Calculated properties

Q: What does GGA-PBEsol give for triclinic scandium copper oxide (Sc3CuO6) (No. 2) (remark: doubtful)?
A: The low-frequency dielectric constant is 20.

Task: estimate the r²SCAN result for rhombohedral yttrium lutetium aluminum oxide (Y2LuAlO6) (No. 148) (ε_biax = +2% in the (10-10) plane).
Answer: low-frequency dielectric constant 18

Q: What does r²SCAN give for cubic ordered Hg0.25Zn0.75Te (No. 215) (remark: doubtful: two programs disagree under PBEsol)?
A: The low-frequency dielectric constant is 13.

Q: What does GGA-PBEsol give for RbCdIrCl6 (P312)?
A: The low-frequency dielectric constant is 6.

Task: estimate the GGA-PBEsol result for rhombohedral ordered Sc0.5Al0.5N (No. 166) (pressurized to 12 GPa).
Answer: low-frequency dielectric constant 27

Task: estimate the r²SCAN result for monoclinic calcium magnesium selenide (CaMg5Se6) (No. 12) (ε_biax = +0.5% in the (100) plane).
Answer: low-frequency dielectric constant 18

Q: What does GGA-PBEsol give for rhombohedral calcium platinum hydride (CaPtH2) (No. 166) (remark: doubtful)?
A: The low-frequency dielectric constant is 21.

Task: estimate the GGA-PBEsol result for YSc2Cu3O6 (C2/m) (remark: doubtful: it relaxed to a cell whose proportions differ from the given one's by over 8%).
Answer: low-frequency dielectric constant 13

Task: estimate the r²SCAN result for KAg2RhF6 (R-3).
Answer: low-frequency dielectric constant 6

Task: estimate the r²SCAN result for orthorhombic indium gallium aluminum phosphide (In2Ga4AlP7) (No. 44) (-1% uniaxial strain parallel to [100]).
Answer: low-frequency dielectric constant 12

Task: estimate the r2SCAN+D3(BJ)-ATM result for tetragonal yttrium niobium oxide (YNbO4) (No. 141) (lattice fixed to that of YVO4).
Answer: low-frequency dielectric constant 10

Q: What does GGA-PBEsol give for orthorhombic cesium magnesium silver sulfide (CsMgAgS2) (No. 67)?
A: The low-frequency dielectric constant is 10.

Q: What does PBEsol+D3(BJ)-ATM give for cubic magnesium telluride (MgTe) (No. 216) (-1% uniaxial strain parallel to [001])?
A: The low-frequency dielectric constant is 8.
Experiment gives unstrained MgTe (β, wurtzite, P63mc) a static permittivity of 6.1.

Task: estimate the GGA-PBEsol result for monoclinic strontium calcium oxide (SrCa5O6) (No. 12).
Answer: low-frequency dielectric constant 17

Task: estimate the r²SCAN result for cubic NH4Cl (No. 215).
Answer: low-frequency dielectric constant 7
In experiments on NH4Cl (solid, Pm-3m), the static permittivity is 7 (293 K, at 1 MHz).

Q: What does LDA give for orthorhombic Li2H4O2BrI (No. 25) (+1% uniaxial strain parallel to [001])?
A: The low-frequency dielectric constant is 11.

Task: estimate the r²SCAN result for monoclinic YAsS2 (No. 8) (remark: doubtful).
Answer: low-frequency dielectric constant 11

Q: What does GGA-PBEsol give for triclinic TlPS2Se2 (No. 1) (remark: doubtful)?
A: The low-frequency dielectric constant is 16.

Task: estimate the r²SCAN result for Ga2S2Te (I41md) (+3% uniaxial strain along [100], other dimensions held).
Answer: low-frequency dielectric constant 8

Task: estimate the r²SCAN result for cubic Na3TeF (No. 221) (pressurized to 6 GPa).
Answer: low-frequency dielectric constant 7

Task: estimate the r²SCAN result for monoclinic Al2SSe2 (No. 9).
Answer: low-frequency dielectric constant 8

Task: estimate the GGA-PBEsol result for trigonal barium vanadium palladium oxide (BaV2PdO8) (No. 147) (ε_biax = -1% in the (11-20) plane).
Answer: low-frequency dielectric constant 12

Task: estimate the GGA-PBEsol result for tetragonal Zn2SnSiN4 (No. 82) (ε_biax = +1% in the (001) plane).
Answer: low-frequency dielectric constant 11

Q: What does GGA-PBEsol give for monoclinic sodium lithium strontium bromide (NaLiSrBr4) (No. 8)?
A: The low-frequency dielectric constant is 7.